## dolomite-type BaB2TiO6, antimony atom occupying a titanium lattice site, 1 in 4
PBEsol results
substitution energy: 6.63 eV

## InAlGa2O6 in R3
PBE results
ΔH_f: -1.99 eV per atom